Task: estimate the RPBE result for atomic H adsorbed on bare TiN(111), ending in Ti (adsorbate surface density 1.08 × 10¹⁸ m⁻²) (remark: the same calculation in r2SCAN+rVV10 missed its lab check; the slab's magnetism is unchecked).
Answer: electronic adsorption energy ΔE_ads, exothermic negative -3.43 eV and E(adsorbate/surface) − E(surface) − ½E(H₂) -1.14 eV

Q: What does optB88-vdW//r2SCAN+rVV10 give for the reaction N-H* + HfCp(NMe2)3 → N-Hf(C5H5)(NMe2)2* + HNMe2 (HfCp(NMe2)3 = (cyclopentadienyl)tris(dimethylamido)hafnium) at a full inhibitor layer of methanesulfonic acid (bound by MeSO3H + NH2* → CH3SO3* + NH3; 3.4 per nm²) on a-Si₃N₄ with 4.3 NH₂/nm² and 4.3 NH/nm² (supercell area of 1.16 nm²) (remark: not checked against measurements; a spectator ligand has slipped on or left its metal; its edge-sharing tetrahedra may be unusually reactive; one patch of a glass that a learned potential made; the slab has a lower form)?
A: The ΔE_rxn (separated reactants → adsorbed products) is 1.44 eV and the reaction energy including product desorption, relative to the separated reactants is 1.61 eV.

Task: estimate the DFT (LDA) result for Ba-doped monoclinic Hf₀.₅Zr₀.₅O₂ (P21/c) with Ba on 3.12% of cation sites and charge-compensating vacancies on 1.56% of O sites (lattice-matched to the polar phase's (001) plane under +2% biaxial strain, own minimum-energy orientation, cation disorder from a single Zr₁₆Hf₁₅BaO₆₃ SQS) (remark: not checked against measurements).
Answer: shortest axis of the pseudocubic unit cell 5.099 angstrom, b_pc (a_pc ≤ b_pc ≤ c_pc) 5.103 angstrom and longest pseudocubic lattice constant 5.321 angstrom

Task: estimate the r2SCAN ΔSCF result for an N atom (bonded to 6 Ti at 2.08 to 2.16 Å; 3.0 Å from the defect's centre; 2.2 Å into the electrode from the electrode's outer plane) at an N vacancy (4.3 Å into the electrode from the electrode's outer plane) in a stack of amorphous HfO₂ capacitor with TiN(001) electrodes and 5.2 excess O atoms per nm² (remark: atoms' shifts narrowly missed their lab check; one small model of the interface; the stack has a lower, rebuilt form; includes a wider rearrangement of the stack).
Answer: BE(N 1s) from the Fermi level after calibration against a single measured line 397.22 eV and N 1s core-electron binding energy (CEBE) minus its mean inside the electrode without the defect -0.07 eV

Q: What does RPBE on PBEsol geometries give for the ⟨a⟩ edge dislocation on the basal plane in hexagonal Ru in P6₃/mmc, hexagonal (b = 1/3⟨11-20⟩, ξ ∥ ⟨1-100⟩, gliding on (0001), dipole configuration under periodic boundary conditions, core spacing 23 Å) (remark: not checked against measurements)?
A: The E_core + E_el per unit length of dislocation is 1.912 eV/Å.

Task: estimate the HSE06 on r2SCAN geometries result for an O atom (bonded to 2 In, 1 Ga and 1 Zn; 3.55 Å from the defect) at interstitial H (charge +1; as a hydroxyl; nearest metals Ga at 2.5 Å, Zn at 2.6 Å, Zn at 2.7 Å, In at 2.7 Å and Zn at 3.1 Å) in amorphous InGaZnO4 (remark: such values missed their lab check; a learned potential made the glass).
Answer: ¹⁷O quadrupole coupling constant (C_Q) 3.93 MHz

Task: estimate the transition-state theory on optB88-vdW//r2SCAN+rVV10 result for MoO2Cl2 adsorbed on a full inhibitor layer of butanethiol (bound by BuSH → C4H9S* + H*; 0.7 per nm²) on dried amorphous SiO2, with strained, exposed Si and 1.4 free OH per nm² (1.45 nm² cell) (remark: not checked against measurements; one patch of a glass that a learned potential made; the slab has a lower form; with estimated vibrations).
Answer: Arrhenius activation energy of molecular desorption at 400 °C 0.60 eV, base-10 logarithm of the rate constant for desorption of the intact molecule in s⁻¹ at 250 °C 10.6, base-10 logarithm of the rate constant for desorption of the intact molecule in s⁻¹ at 400 °C 12.0 and base-10 logarithm of the rate constant for desorption of the intact molecule in s⁻¹ at 550 °C 12.8

Task: estimate the DFT (r2SCAN) result for a Ga atom (bonded to 4 O; 3.57 Å from the defect) at an O vacancy holding one H (charge +1; as H on metal; the missing O was bonded to 1 In, 1 Ga and 2 Zn; nearest metals Ga at 1.9 Å, Zn at 2.0 Å, Zn at 2.4 Å, In at 2.8 Å and Zn at 3.6 Å) in amorphous In-Ga-Zn-O (In:Ga:Zn = 1:3:6) (remark: such values missed their lab check; a learned potential made the glass).
Answer: ⁷¹Ga NMR quadrupolar coupling parameter C_Q 22.9 MHz and asymmetry η_Q of the quadrupole coupling tensor 0.58